DFT results

| Crystal | Symmetry | Theory | Result |
|---|---|---|---|
| C11H20PPd | P-1 | r²SCAN+rVV10 | volume 8 Å³/atom |
| Ag1 Au2 Ca1 In3 Y2 | Amm2 | r2SCAN | calculated band gap 0.0 eV |
| Ca1 Zn6 Zr2 | P6/mmm | r2SCAN | colour CIELAB (L*) 77; colour CIELAB (a*) 2; colour CIELAB (b*) 7; colour CIELAB (C*) 7 |
| KCuTiSeS2 | P21/m | r2SCAN | quadrupole coupling size (Cu) 4.47 MHz; highest NQR line (Cu) 2.26 MHz; field gradient Vzz (Ti) -2.41 ×10²¹ V/m²; field gradient's asymmetry (Ti) 0.54; quadrupole coupling size (Ti) 14.4 MHz; highest NQR line (Ti) 2.99 MHz |
| B1 Ba2 Br1 N2 | R-3m | r²SCAN+rVV10 | mean Bader charge (Ba) 1.52 e; mean Bader charge (B) 2.09 e; mean Bader charge (N) -2.16 e; mean Bader charge (Br) -0.81 e |
| Fr1 In1 Tl2 | P2_1/m | r2SCAN | permittivity at 633 nm (ε1) -1.6; permittivity at 633 nm (ε2) 17 |
| KTlFeBr5 | C2/c | r²SCAN+U+rVV10 | field gradient Vzz (Fe) 2.70 ×10²¹ V/m²; field gradient's asymmetry (Fe) 0.53 |
| Cu1 Rh1 | R-3m | r2SCAN | Curie temperature 100 K; mean field temperature 123 K; Curie Weiss temperature 123 K; magnon bandwidth 236 meV |
| Cu1 Hf1 Ir1 Zr1 | F-43m | r2SCAN | volume 17 Å³/atom |
| Ga2 Ge1 Nb5 | I4/mcm | r2SCAN | resistivity times mean free path along worst axis 27.7 ×10⁻¹⁶ Ω m² |
| Ru3 Ta2 V1 | Pmma | r2SCAN | electrons per atom (filled shells, Ta 5d) 3.8; band centre from the Fermi level (filled shells, Ta 5d) -3.18 eV; electrons per atom (filled shells, V 3d) 3.7; band centre from the Fermi level (filled shells, V 3d) -2.82 eV; electrons per atom (filled shells, Ru 4d) 7.3; band centre from the Fermi level (filled shells, Ru 4d) -3.29 eV |
| CoPdZn2 | P4/mmm | r2SCAN | colour CIELAB (L*) 77; colour CIELAB (a*) 1; colour CIELAB (b*) 6; colour CIELAB (C*) 6 |